Calculations on the aqueous reaction HF + H4O7Si4 (SMILES O[Si]12O[SiH]3O[SiH](O[SiH](O3)O1)O2) → H3FO6Si4 (SMILES F[Si]12O[SiH]3O[SiH](O[SiH](O3)O1)O2) + H2O (solutes in molecular (undissociated) form, 1 M in pure water, implicit solvation only) with DLPNO-CCSD(T)/CBS//B3LYP-D4 plus ωB97M-V/SMD solvation (remark: checked against only a few measurements; the continuum hydrates HF too weakly) yield a change in Gibbs energy on reaction at 25 °C of -19.1 kJ mol⁻¹. With transition-state theory on r2SCAN+rVV10, we obtain for MoCl5 adsorbed on a full inhibitor layer of pivalic acid (bound by tBuCOOH + NH2* → C5H9O2* + NH3; 3.4 per nm²) on amorphous Si3N4 with 4.3 NH2 and 4.3 NH per nm² (1.16 nm² cell) (remark: not checked against measurements; one patch of a glass that a learned potential made; the slab has a lower form; with estimated vibrations) a log10[k_des,mol (s⁻¹)] at 250 °C of 12.8. Calculations on the etch step (*O)3SiF + H2(g) → (*O)2SiHF + *OH (H2 breaking the Si-O back bond) on hydroxylated α-cristobalite SiO₂(101) (4.9 OH/nm², single silanols) (computational cell spanning 1.63 nm² in the surface plane) with r2SCAN+rVV10 yield a computed electronic gap of the starting thin slab model, counting surface states of 6.68 eV, a computed transition-state bandgap of the thin slab with surface states of 6.65 eV and a computed bandgap of the thin slab with surface states in the adsorbed-product configuration of 6.66 eV. With r2SCAN+rVV10, we obtain for polar Pca2₁ HfO₂ containing Ca on 3.12% of cation sites together with compensating O-site vacancies on 1.56% of O sites (zero external stress, one Hf₃₁CaO₆₃ SQS supercell, one domain, index 1 for the long axis and 3 for the polar axis, pointing along P relative to fluorite) (remark: not checked against measurements) a d33 of -1.9 pm/V, a d31 of -2.0 pm/V, a d32 of -2.2 pm/V, a d15 of -2.2 pm/V, a d24 of 6.2 pm/V and a piezoelectric strain coefficient d33,f of a laterally clamped film, along c of -3.27 pm/V. Calculations on gaseous AgH (name: silver monohydride) with ωB97M-V//ωB97X-D3(BJ) yield an Ag(5s) character of the attached electron's orbital at the anion's equilibrium geometry of 48 %, a H(1s) character of the attached electron's orbital at the anion's equilibrium geometry of 21 %, a proportion of the added electron's orbital lying outside the occupied shells of the free atoms at the optimized anion geometry of 30 % and a r_rms (added-electron orbital, anion at its optimized geometry) of 2.6 angstrom. With r2SCAN+rVV10, we obtain for a surface Ir atom (bonded to 9 Ir, and to Ru of the adsorbate; level with the adsorbate-free surface's top heavy atom) beside intact adsorbed RuO4 on bare Ir(111) (coverage 0.98 per nm²) (remark: at best metastable, as a reacted form is lower) a shortest Ir–Ir bond length of 2.65 angstrom, a maximum Ir–Ir bond length of 2.87 angstrom and an Ir–Ru bond length to the adsorbate of 2.56 angstrom. With RPBE on r2SCAN geometries, we obtain for Ru on N's site in TiTaN2 (I41/amd) (an ordered alloy) (remark: not checked against measurements) a dissolution energy of Ru with bulk Ru and N₂ as reference states of 6.24 eV. With r2SCAN, we obtain for an O atom (bonded to 4 Zn at 1.87 to 2.40 Å) in amorphous indium zinc oxide with an atomic In:Zn ratio of 1:3 (melt-quench model no. 4, without defects) (remark: such values missed their lab check; a learned potential made the glass; the sign means little, as η is near 1) a C_Q(¹⁷O) of -2.65 MHz and an EFG asymmetry parameter η of 0.91.